First-principles data

Q: What does HSE06 give for Bi$_{2}$Ta$_{3}$Nb$_{3}$S$_{12}$ (space group P$\bar{6}$2m, #189) (temperature: 300) (remark: k-mesh untested)?
A: The largest eigenvalue of the κ$_{l}$ tensor at 300 K (HSE06 + BTE) is 11.00 W/m·K, the average lattice thermal conductivity without isotope scattering at 300 K from the Boltzmann transport equation using HSE06 is 8.29 W/m·K, the lattice thermal conductivity along the a axis at 300 K from the Boltzmann transport equation with HSE06 is 11.00 W/m·K, the HSE06 phonon thermal conductivity in the b direction at 300 K from Boltzmann transport theory is 11.00 W/m·K and the κ$_{L}$,c (300 K, BTE, HSE06) is 2.67 W/m·K.

Q: What does HSE06 give for LiCo4GaO8 (space group F-43m) (temperature: 300)?
A: The largest eigenvalue of the κ$_{l}$ tensor at 300 K (HSE06 + BTE) is 80.95 W/m·K, the average lattice thermal conductivity without isotope scattering at 300 K from the Boltzmann transport equation using HSE06 is 82.18 W/m·K, the relative weight of the four-phonon channel in the scattering of phonons that carry heat, from HSE06-based Boltzmann transport at 300 K is 1.8 %, the phonon mean free path at 50% cumulative lattice thermal conductivity at 300 K (BTE, HSE06) is 248.9 nm, the lattice thermal conductivity along the a axis at 300 K from the Boltzmann transport equation with HSE06 is 80.95 W/m·K and the HSE06 phonon thermal conductivity in the b direction at 300 K from Boltzmann transport theory is 80.95 W/m·K.

Task: estimate the HSE06 result for ZnGeTeO$_{6}$ (space group P4$_{2}$nm, #102) (temperature: 300).
Answer: largest eigenvalue of the κ$_{l}$ tensor at 300 K (HSE06 + BTE) 16.59 W/m·K, average lattice thermal conductivity without isotope scattering at 300 K from the Boltzmann transport equation using HSE06 16.19 W/m·K, relative weight of the four-phonon channel in the scattering of phonons that carry heat, from HSE06-based Boltzmann transport at 300 K 5.1 %, phonon mean free path at 50% cumulative lattice thermal conductivity at 300 K (BTE, HSE06) 70.5 nm, lattice thermal conductivity along the a axis at 300 K from the Boltzmann transport equation with HSE06 15.26 W/m·K and HSE06 phonon thermal conductivity in the b direction at 300 K from Boltzmann transport theory 15.26 W/m·K

Task: estimate the HSE06 result for stannite-type CuZn$_{2}$GaSe$_{4}$ (temperature: 300).
Answer: largest eigenvalue of the κ$_{l}$ tensor at 300 K (HSE06 + BTE) 9.23 W/m·K, average lattice thermal conductivity without isotope scattering at 300 K from the Boltzmann transport equation using HSE06 8.61 W/m·K, relative weight of the four-phonon channel in the scattering of phonons that carry heat, from HSE06-based Boltzmann transport at 300 K 12.9 %, phonon mean free path at 50% cumulative lattice thermal conductivity at 300 K (BTE, HSE06) 133.1 nm, lattice thermal conductivity along the a axis at 300 K from the Boltzmann transport equation with HSE06 8.10 W/m·K and HSE06 phonon thermal conductivity in the b direction at 300 K from Boltzmann transport theory 8.10 W/m·K

Q: What does HSE06 give for Cu$_{2}$MgO$_{4}$ (space group I4$_{1}$/amd, #141)?
A: The largest eigenvalue of the κ$_{l}$ tensor at 300 K (HSE06 + BTE) is 47.51 W/m·K and the Δκ$_{L}$/κ$_{L}$ from natural to isotopically pure composition (HSE06, 300 K) is 2.4 %.

Task: estimate the HSE06 result for Ag2CuAsS4 (space group I-42m) (temperature: 300).
Answer: largest eigenvalue of the κ$_{l}$ tensor at 300 K (HSE06 + BTE) 0.81 W/m·K, average lattice thermal conductivity without isotope scattering at 300 K from the Boltzmann transport equation using HSE06 0.77 W/m·K, relative weight of the four-phonon channel in the scattering of phonons that carry heat, from HSE06-based Boltzmann transport at 300 K 27.0 %, phonon mean free path at 50% cumulative lattice thermal conductivity at 300 K (BTE, HSE06) 16.5 nm, lattice thermal conductivity along the a axis at 300 K from the Boltzmann transport equation with HSE06 0.81 W/m·K and HSE06 phonon thermal conductivity in the b direction at 300 K from Boltzmann transport theory 0.81 W/m·K

Task: estimate the HSE06 result for Zn$_{2}$SnGeP$_{4}$ (space group I$\bar{4}$, #82).
Answer: largest eigenvalue of the κ$_{l}$ tensor at 300 K (HSE06 + BTE) 32.84 W/m·K

Task: estimate the HSE06 result for MgNiO$_{2}$ (space group R$\bar{3}$m, #166) (temperature: 300, grain: 20) (remark: without scattering by spins).
Answer: largest eigenvalue of the κ$_{l}$ tensor at 300 K (HSE06 + BTE) 25.55 W/m·K, average lattice thermal conductivity without isotope scattering at 300 K from the Boltzmann transport equation using HSE06 25.29 W/m·K, lattice thermal conductivity along the a axis at 300 K from the Boltzmann transport equation with HSE06 25.55 W/m·K, HSE06 phonon thermal conductivity in the b direction at 300 K from Boltzmann transport theory 25.55 W/m·K and κ$_{L}$,c (300 K, BTE, HSE06) 20.83 W/m·K

Task: estimate the HSE06 result for ThRu$_{4}$As$_{10}$P$_{2}$ (space group C2/m, #12) (temperature: 300) (remark: k-mesh untested).
Answer: largest eigenvalue of the κ$_{l}$ tensor at 300 K (HSE06 + BTE) 5.48 W/m·K, average lattice thermal conductivity without isotope scattering at 300 K from the Boltzmann transport equation using HSE06 5.38 W/m·K, lattice thermal conductivity along the a axis at 300 K from the Boltzmann transport equation with HSE06 5.11 W/m·K, HSE06 phonon thermal conductivity in the b direction at 300 K from Boltzmann transport theory 5.25 W/m·K and κ$_{L}$,c (300 K, BTE, HSE06) 5.46 W/m·K

Task: estimate the HSE06 result for Ta$_{2}$Ni$_{2}$InGa (space group P$\bar{4}$m2, #115) (temperature: 300).
Answer: largest eigenvalue of the κ$_{l}$ tensor at 300 K (HSE06 + BTE) 14.04 W/m·K, average lattice thermal conductivity without isotope scattering at 300 K from the Boltzmann transport equation using HSE06 13.51 W/m·K, relative weight of the four-phonon channel in the scattering of phonons that carry heat, from HSE06-based Boltzmann transport at 300 K 2.4 %, phonon mean free path at 50% cumulative lattice thermal conductivity at 300 K (BTE, HSE06) 69.0 nm, lattice thermal conductivity along the a axis at 300 K from the Boltzmann transport equation with HSE06 14.04 W/m·K and HSE06 phonon thermal conductivity in the b direction at 300 K from Boltzmann transport theory 14.04 W/m·K

Task: estimate the HSE06 result for Al$_{2}$WO$_{6}$ (space group P4$_{2}$/mnm, #136) (temperature: 300).
Answer: largest eigenvalue of the κ$_{l}$ tensor at 300 K (HSE06 + BTE) 13.61 W/m·K, average lattice thermal conductivity without isotope scattering at 300 K from the Boltzmann transport equation using HSE06 13.02 W/m·K, relative weight of the four-phonon channel in the scattering of phonons that carry heat, from HSE06-based Boltzmann transport at 300 K 4.0 %, phonon mean free path at 50% cumulative lattice thermal conductivity at 300 K (BTE, HSE06) 50.4 nm, lattice thermal conductivity along the a axis at 300 K from the Boltzmann transport equation with HSE06 13.61 W/m·K and HSE06 phonon thermal conductivity in the b direction at 300 K from Boltzmann transport theory 13.61 W/m·K

When GaN (P63mc) is measured, the thermal conductivity is 2 W/(cm K) (single crystal, 1e+18 carriers per cm³, in the basal plane, 298 K, n-type, laser flash).
Task: estimate the HSE06 result for zinc-blende GaN (space group F-43m) (temperature: 300, grain: 2).
Answer: largest eigenvalue of the κ$_{l}$ tensor at 300 K (HSE06 + BTE) 226.42 W/m·K, average lattice thermal conductivity without isotope scattering at 300 K from the Boltzmann transport equation using HSE06 326.67 W/m·K, relative weight of the four-phonon channel in the scattering of phonons that carry heat, from HSE06-based Boltzmann transport at 300 K 5.6 %, phonon mean free path at 50% cumulative lattice thermal conductivity at 300 K (BTE, HSE06) 285.8 nm, lattice thermal conductivity along the a axis at 300 K from the Boltzmann transport equation with HSE06 226.42 W/m·K and HSE06 phonon thermal conductivity in the b direction at 300 K from Boltzmann transport theory 226.42 W/m·K

Q: What does HSE06 give for ZnGaGeN$_{3}$ (space group C222$_{1}$, #20)?
A: The largest eigenvalue of the κ$_{l}$ tensor at 300 K (HSE06 + BTE) is 81.29 W/m·K.

Q: What does HSE06 give for MgAl$_{4}$SiP$_{6}$ (space group C222, #21) (temperature: 300)?
A: The largest eigenvalue of the κ$_{l}$ tensor at 300 K (HSE06 + BTE) is 51.74 W/m·K, the average lattice thermal conductivity without isotope scattering at 300 K from the Boltzmann transport equation using HSE06 is 49.33 W/m·K, the relative weight of the four-phonon channel in the scattering of phonons that carry heat, from HSE06-based Boltzmann transport at 300 K is 7.0 %, the phonon mean free path at 50% cumulative lattice thermal conductivity at 300 K (BTE, HSE06) is 299.8 nm, the lattice thermal conductivity along the a axis at 300 K from the Boltzmann transport equation with HSE06 is 42.56 W/m·K and the HSE06 phonon thermal conductivity in the b direction at 300 K from Boltzmann transport theory is 51.71 W/m·K.

Q: What does HSE06+D3 give for ordered Ge$_{2.5}$Si$_{3.5}$As (space group P3m1, #156) (temperature: 300)?
A: The largest eigenvalue of the κ$_{l}$ tensor at 300 K (HSE06 + BTE) is 67.24 W/m·K, the average lattice thermal conductivity without isotope scattering at 300 K from the Boltzmann transport equation using HSE06 is 56.25 W/m·K, the relative weight of the four-phonon channel in the scattering of phonons that carry heat, from HSE06-based Boltzmann transport at 300 K is 7.9 %, the phonon mean free path at 50% cumulative lattice thermal conductivity at 300 K (BTE, HSE06) is 248.7 nm, the lattice thermal conductivity along the a axis at 300 K from the Boltzmann transport equation with HSE06 is 67.24 W/m·K and the HSE06 phonon thermal conductivity in the b direction at 300 K from Boltzmann transport theory is 67.24 W/m·K.

Q: What does HSE06 give for Cs6MgTl6Ge6 (space group R-3) (temperature: 300)?
A: The largest eigenvalue of the κ$_{l}$ tensor at 300 K (HSE06 + BTE) is 0.23 W/m·K, the average lattice thermal conductivity without isotope scattering at 300 K from the Boltzmann transport equation using HSE06 is 0.23 W/m·K, the relative weight of the four-phonon channel in the scattering of phonons that carry heat, from HSE06-based Boltzmann transport at 300 K is 12.4 %, the phonon mean free path at 50% cumulative lattice thermal conductivity at 300 K (BTE, HSE06) is 18.2 nm, the lattice thermal conductivity along the a axis at 300 K from the Boltzmann transport equation with HSE06 is 0.23 W/m·K and the HSE06 phonon thermal conductivity in the b direction at 300 K from Boltzmann transport theory is 0.23 W/m·K.

Task: estimate the HSE06 result for LiLaPt$_{2}$O$_{4}$ (space group P4$_{2}$/mmc, #131) (temperature: 300).
Answer: largest eigenvalue of the κ$_{l}$ tensor at 300 K (HSE06 + BTE) 13.63 W/m·K, average lattice thermal conductivity without isotope scattering at 300 K from the Boltzmann transport equation using HSE06 8.61 W/m·K, relative weight of the four-phonon channel in the scattering of phonons that carry heat, from HSE06-based Boltzmann transport at 300 K 14.5 %, phonon mean free path at 50% cumulative lattice thermal conductivity at 300 K (BTE, HSE06) 40.1 nm, lattice thermal conductivity along the a axis at 300 K from the Boltzmann transport equation with HSE06 5.83 W/m·K and HSE06 phonon thermal conductivity in the b direction at 300 K from Boltzmann transport theory 5.83 W/m·K

Experiment gives HfO2 (monoclinic, P21/c) a thermal conductivity of 1.14 W/(m K).
Task: estimate the HSE06 result for rutile HfO$_{2}$ (temperature: 300, grain: 20).
Answer: largest eigenvalue of the κ$_{l}$ tensor at 300 K (HSE06 + BTE) 36.38 W/m·K, average lattice thermal conductivity without isotope scattering at 300 K from the Boltzmann transport equation using HSE06 27.93 W/m·K, relative weight of the four-phonon channel in the scattering of phonons that carry heat, from HSE06-based Boltzmann transport at 300 K 5.0 %, phonon mean free path at 50% cumulative lattice thermal conductivity at 300 K (BTE, HSE06) 59.0 nm, lattice thermal conductivity along the a axis at 300 K from the Boltzmann transport equation with HSE06 23.45 W/m·K and HSE06 phonon thermal conductivity in the b direction at 300 K from Boltzmann transport theory 23.45 W/m·K

Q: What does HSE06 give for WMoGe$_{2}$As$_{2}$ (space group Cm, #8) (temperature: 300) (remark: without scattering by electrons)?
A: The largest eigenvalue of the κ$_{l}$ tensor at 300 K (HSE06 + BTE) is 21.97 W/m·K, the average lattice thermal conductivity without isotope scattering at 300 K from the Boltzmann transport equation using HSE06 is 22.54 W/m·K, the lattice thermal conductivity along the a axis at 300 K from the Boltzmann transport equation with HSE06 is 21.69 W/m·K, the HSE06 phonon thermal conductivity in the b direction at 300 K from Boltzmann transport theory is 21.97 W/m·K and the κ$_{L}$,c (300 K, BTE, HSE06) is 20.17 W/m·K.

Task: estimate the HSE06 result for LaAgZnTeO$_{6}$ (space group P2$_{1}$, #4) (temperature: 300).
Answer: largest eigenvalue of the κ$_{l}$ tensor at 300 K (HSE06 + BTE) 1.88 W/m·K, average lattice thermal conductivity without isotope scattering at 300 K from the Boltzmann transport equation using HSE06 1.78 W/m·K, relative weight of the four-phonon channel in the scattering of phonons that carry heat, from HSE06-based Boltzmann transport at 300 K 15.2 %, phonon mean free path at 50% cumulative lattice thermal conductivity at 300 K (BTE, HSE06) 21.6 nm, lattice thermal conductivity along the a axis at 300 K from the Boltzmann transport equation with HSE06 1.87 W/m·K and HSE06 phonon thermal conductivity in the b direction at 300 K from Boltzmann transport theory 1.87 W/m·K

In the lab, Al2SiO5 (P-1) shows a thermal conductivity of 14.2 W/(m K) (kyanite, polycrystal, 298 K).
Task: estimate the HSE06 result for kyanite (Al$_{2}$SiO$_{5}$) (temperature: 300).
Answer: largest eigenvalue of the κ$_{l}$ tensor at 300 K (HSE06 + BTE) 25.29 W/m·K, average lattice thermal conductivity without isotope scattering at 300 K from the Boltzmann transport equation using HSE06 22.09 W/m·K, relative weight of the four-phonon channel in the scattering of phonons that carry heat, from HSE06-based Boltzmann transport at 300 K 2.2 %, phonon mean free path at 50% cumulative lattice thermal conductivity at 300 K (BTE, HSE06) 82.0 nm, lattice thermal conductivity along the a axis at 300 K from the Boltzmann transport equation with HSE06 20.42 W/m·K and HSE06 phonon thermal conductivity in the b direction at 300 K from Boltzmann transport theory 22.86 W/m·K

Task: estimate the HSE06 result for Mg$_{2}$BeS$_{3}$ (space group Imm2, #44) (temperature: 300).
Answer: largest eigenvalue of the κ$_{l}$ tensor at 300 K (HSE06 + BTE) 22.65 W/m·K, average lattice thermal conductivity without isotope scattering at 300 K from the Boltzmann transport equation using HSE06 21.97 W/m·K, relative weight of the four-phonon channel in the scattering of phonons that carry heat, from HSE06-based Boltzmann transport at 300 K 6.7 %, phonon mean free path at 50% cumulative lattice thermal conductivity at 300 K (BTE, HSE06) 64.4 nm, lattice thermal conductivity along the a axis at 300 K from the Boltzmann transport equation with HSE06 20.83 W/m·K and HSE06 phonon thermal conductivity in the b direction at 300 K from Boltzmann transport theory 22.65 W/m·K

Task: estimate the HSE06 result for BaMgPt$_{2}$O$_{6}$ (space group C2/m, #12) (temperature: 300).
Answer: largest eigenvalue of the κ$_{l}$ tensor at 300 K (HSE06 + BTE) 18.25 W/m·K, average lattice thermal conductivity without isotope scattering at 300 K from the Boltzmann transport equation using HSE06 13.08 W/m·K, relative weight of the four-phonon channel in the scattering of phonons that carry heat, from HSE06-based Boltzmann transport at 300 K 5.8 %, phonon mean free path at 50% cumulative lattice thermal conductivity at 300 K (BTE, HSE06) 39.0 nm, lattice thermal conductivity along the a axis at 300 K from the Boltzmann transport equation with HSE06 18.25 W/m·K and HSE06 phonon thermal conductivity in the b direction at 300 K from Boltzmann transport theory 16.27 W/m·K

In the lab, V2O5 (Pmmn) shows a thermal conductivity of 4.4 W/(m K) (298 K).
Task: estimate the HSE06 result for gamma′-V$_{2}$O$_{5}$ (temperature: 300).
Answer: largest eigenvalue of the κ$_{l}$ tensor at 300 K (HSE06 + BTE) 2.46 W/m·K, average lattice thermal conductivity without isotope scattering at 300 K from the Boltzmann transport equation using HSE06 1.48 W/m·K, relative weight of the four-phonon channel in the scattering of phonons that carry heat, from HSE06-based Boltzmann transport at 300 K 35.9 %, phonon mean free path at 50% cumulative lattice thermal conductivity at 300 K (BTE, HSE06) 1.8 nm, lattice thermal conductivity along the a axis at 300 K from the Boltzmann transport equation with HSE06 0.90 W/m·K and HSE06 phonon thermal conductivity in the b direction at 300 K from Boltzmann transport theory 2.46 W/m·K

Q: What does HSE06 give for MgZn7O8 (space group P3m1)?
A: The largest eigenvalue of the κ$_{l}$ tensor at 300 K (HSE06 + BTE) is 37.09 W/m·K.

Task: estimate the HSE06 result for K$_{5}$CuO$_{2}$(O$_{2}$) (space group Cc, #9) (temperature: 300).
Answer: largest eigenvalue of the κ$_{l}$ tensor at 300 K (HSE06 + BTE) 1.24 W/m·K, average lattice thermal conductivity without isotope scattering at 300 K from the Boltzmann transport equation using HSE06 0.96 W/m·K, relative weight of the four-phonon channel in the scattering of phonons that carry heat, from HSE06-based Boltzmann transport at 300 K 14.1 %, phonon mean free path at 50% cumulative lattice thermal conductivity at 300 K (BTE, HSE06) 9.1 nm, lattice thermal conductivity along the a axis at 300 K from the Boltzmann transport equation with HSE06 1.24 W/m·K and HSE06 phonon thermal conductivity in the b direction at 300 K from Boltzmann transport theory 0.78 W/m·K

Q: What does HSE06 give for CdV4O11 (space group C2/m)?
A: The largest eigenvalue of the κ$_{l}$ tensor at 300 K (HSE06 + BTE) is 2.88 W/m·K.

Q: What does HSE06 give for CuBe2BSe4 (space group I-42m) (temperature: 300)?
A: The largest eigenvalue of the κ$_{l}$ tensor at 300 K (HSE06 + BTE) is 18.80 W/m·K, the average lattice thermal conductivity without isotope scattering at 300 K from the Boltzmann transport equation using HSE06 is 20.13 W/m·K, the relative weight of the four-phonon channel in the scattering of phonons that carry heat, from HSE06-based Boltzmann transport at 300 K is 7.5 %, the phonon mean free path at 50% cumulative lattice thermal conductivity at 300 K (BTE, HSE06) is 185.5 nm, the lattice thermal conductivity along the a axis at 300 K from the Boltzmann transport equation with HSE06 is 18.22 W/m·K and the HSE06 phonon thermal conductivity in the b direction at 300 K from Boltzmann transport theory is 18.22 W/m·K.

Task: estimate the HSE06 result for Mg$_{2}$TaVO$_{6}$ (space group R3, #146) (temperature: 300, grain: 50) (remark: without scattering by spins).
Answer: largest eigenvalue of the κ$_{l}$ tensor at 300 K (HSE06 + BTE) 4.18 W/m·K, average lattice thermal conductivity without isotope scattering at 300 K from the Boltzmann transport equation using HSE06 4.06 W/m·K, lattice thermal conductivity along the a axis at 300 K from the Boltzmann transport equation with HSE06 4.18 W/m·K, HSE06 phonon thermal conductivity in the b direction at 300 K from Boltzmann transport theory 4.18 W/m·K and κ$_{L}$,c (300 K, BTE, HSE06) 3.80 W/m·K

Task: estimate the HSE06 result for Li$_{4}$CuAgSb$_{2}$ (space group P$\bar{4}$m2, #115) (temperature: 300).
Answer: largest eigenvalue of the κ$_{l}$ tensor at 300 K (HSE06 + BTE) 1.76 W/m·K, average lattice thermal conductivity without isotope scattering at 300 K from the Boltzmann transport equation using HSE06 1.76 W/m·K, HSE06 four-phonon scattering fraction for heat-carrying modes at 300 K 23 %, phonon mean free path at 50% cumulative lattice thermal conductivity at 300 K (BTE, HSE06) 6.3 nm, lattice thermal conductivity along the a axis at 300 K from the Boltzmann transport equation with HSE06 1.76 W/m·K and HSE06 phonon thermal conductivity in the b direction at 300 K from Boltzmann transport theory 1.76 W/m·K

Task: estimate the HSE06 result for CdAu$_{2}$SnS$_{4}$ (space group Pmma, #51) (temperature: 300).
Answer: largest eigenvalue of the κ$_{l}$ tensor at 300 K (HSE06 + BTE) 3.05 W/m·K, average lattice thermal conductivity without isotope scattering at 300 K from the Boltzmann transport equation using HSE06 2.76 W/m·K, relative weight of the four-phonon channel in the scattering of phonons that carry heat, from HSE06-based Boltzmann transport at 300 K 16.6 %, phonon mean free path at 50% cumulative lattice thermal conductivity at 300 K (BTE, HSE06) 34.3 nm, lattice thermal conductivity along the a axis at 300 K from the Boltzmann transport equation with HSE06 3.05 W/m·K and HSE06 phonon thermal conductivity in the b direction at 300 K from Boltzmann transport theory 2.87 W/m·K

Q: What does HSE06 give for cristobalite-type BAsO$_{4}$ (temperature: 300)?
A: The largest eigenvalue of the κ$_{l}$ tensor at 300 K (HSE06 + BTE) is 45.13 W/m·K, the average lattice thermal conductivity without isotope scattering at 300 K from the Boltzmann transport equation using HSE06 is 41.92 W/m·K, the relative weight of the four-phonon channel in the scattering of phonons that carry heat, from HSE06-based Boltzmann transport at 300 K is 14.1 %, the phonon mean free path at 50% cumulative lattice thermal conductivity at 300 K (BTE, HSE06) is 79.8 nm, the lattice thermal conductivity along the a axis at 300 K from the Boltzmann transport equation with HSE06 is 45.13 W/m·K and the HSE06 phonon thermal conductivity in the b direction at 300 K from Boltzmann transport theory is 45.13 W/m·K.